When Ru solute in HfB<sub>2</sub> (hafnium diboride) (space group P6/mmm, No. 191) (Δμ<sub>i</sub> ≤ 0 and vacancy E<sub>f</sub> ≥ 0 as the only bounds on the rich limits, no limits from other compounds) is calculated with r2SCAN meta-GGA (remark: this method missed its lab check; may not be converged with the cell's size; this route is in doubt), the equilibrium activation energy for diffusion by the Hf vacancy mechanism, relative to its most stable site (Hf-rich limit) is 9.60 eV and the activation energy for Hf-vacancy-mediated diffusion at equilibrium under B-rich conditions, referenced to the most stable site is 6.22 eV.
When dissolved Si in HfN (space group Fm-3m) (rich limits set by the pure elements or spontaneous vacancies, ignoring other compounds) is calculated with RPBE on r2SCAN geometries (remark: the same calculation in r2SCAN missed its lab check), the equilibrium activation energy for diffusion by the Hf vacancy mechanism, relative to its most stable site (Hf-rich limit) is 5.96 eV, the activation energy for N-vacancy-mediated diffusion at equilibrium under Hf-rich conditions, referenced to the most stable site is 3.19 eV, the activation energy for Hf-vacancy-mediated diffusion at equilibrium under N-rich conditions, referenced to the most stable site is 3.66 eV and the equilibrium activation energy for diffusion by the N vacancy mechanism, relative to its most stable site (N-rich limit) is 3.95 eV.